GGA-PBEsol predicts that aluminum-site gallium (GaAl) in Ag5Al2 (P-1) (substituted fraction x = 1/8) has a mean density of states in a window of roughly ±0.4 eV centred on EF of 0.276 states/eV per atom. r²SCAN predicts that Mo substituting for Nb in NbPt5Pd2 (I4/mmm) (1 in 5) has a mean density of states in a window of roughly ±0.4 eV centred on EF of 0.892 states/eV per atom.